DFT results

DFT-PBEsol gives In2SnSe (I-42d) a polycrystalline shear modulus in the Voigt-Reuss-Hill approximation of 15.64 GPa, an E_Hill of 41.45 GPa, an elastic stiffness coefficient c11 of 51.08 GPa, an elastic stiffness coefficient c12 of 34.16 GPa, an elastic stiffness coefficient c13 of 32.69 GPa and an elastic stiffness coefficient c33 of 54.76 GPa.
DFT-HSE06 gives Sr₂CN₂F₂ (P3̄m1) (+1% uniaxial strain along [1-100]) a V/N of 17.0 Å³/atom.
DFT-r2SCAN predicts that MnAu₂Ga (Fm3̄m) (+1.2% uniaxial strain along [110]) (remark: without LO-TO splitting) has a highest phonon wavenumber at q = 0 (without LO–TO splitting) of 167 cm⁻¹.
DD-r²SCANH gives MgGa₄O₇ (C2/c) (at 1.5 GPa) a calculated direct band gap of 6.263 eV.
DFT-r2SCAN gives Ga₆P₃Sb₂As (Cm) a V/N of 23.3 Å³/atom.
DFT-r2SCAN gives Ga₄Al₂SbAs₅ (C2) a DOS near EF (about ±0.4 eV) of 0.327 states/eV per atom and a maximum phonon frequency at Γ (simulation cell) of 286.5 cm⁻¹.
DFT-HSE06 predicts that Sr₃Sc₂O₅Te (P4/mmm) has a calculated band gap of 3.18 eV.
r²SCAN+rVV10 predicts that Co2RuSi2 (I4/mmm) (remark: doubtful: it includes the strain energy of another functional's geometry) has a heat of formation of -0.06 eV atom⁻¹.
rVV10 predicts that SrPbHg2O2S2 (P3m1) has an elastic stiffness coefficient c13 of 45.66 GPa, an elastic stiffness coefficient c33 of 82.25 GPa, an elastic stiffness coefficient c44 of 10.18 GPa and a polycrystalline Poisson's ratio ν (Hill average) of 0.383.
DFT-PBEsol predicts that HfZr₄ (I4/m) has a DOS near EF (about ±0.2 eV) of 1.449 states/eV per atom, a polycrystalline shear modulus in the Voigt-Reuss-Hill approximation of 36.12 GPa, an E_Hill of 96.55 GPa, an elastic stiffness coefficient c11 of 137.7 GPa, an elastic stiffness coefficient c12 of 73.72 GPa and an elastic stiffness coefficient c13 of 84.56 GPa.
vdW-DF2 predicts that Na₃Au₃H₄F₂ (Cm) has a hole effective mass (harmonic mean over directions) of 2.551 m₀.
r²SCAN+D3(BJ) gives VW₃Se₇Te (P3m1) a V/N of 21.0 Å³/atom.